compound & space group & method & remark & result \\
\hline
CrXeF$_6$ & P2$_1$/c & r2SCAN+U+rVV10 & without LO-TO splitting & highest phonon wavenumber at q = 0 (without LO–TO splitting) 767 cm-1 \\
Sc$_2$Ba$_3$F$_{12}$ & P4/mbm & r2SCAN & - & maximum polar-mode LO frequency ω$_{LO}$ 533 cm-1 \\
Ni$_3$MgB$_2$ & P6$_4$22 & r2SCAN + SOC & The undoped crystal's own electrons and holes change the coefficient by 10 μV/K or more up to 10²¹ per cm³ at 300 K, up to 10²¹ at 600 K and up to 10²¹ at 900 K, and the second set's often at heavier doping and lower temperature too. Those values hang on the overlap, and on giving electrons and holes the same relaxation time. r2SCAN can close a real gap & Seebeck coefficient S$_a$ of the undoped material at 300 K 31 uV/K; Seebeck coefficient S$_a$ of the undoped material at 600 K 28 uV/K; Seebeck coefficient S$_a$ of the undoped material at 900 K 9 uV/K; undoped c-axis Seebeck coefficient at 300 K 25 uV/K; undoped c-axis Seebeck coefficient at 600 K 43 uV/K; undoped c-axis Seebeck coefficient at 900 K 50 uV/K \\
PdAuF6 & P-1 & r2SCAN+rVV10 & without LO-TO splitting & highest phonon wavenumber at q = 0 (without LO–TO splitting) 589 cm-1 \\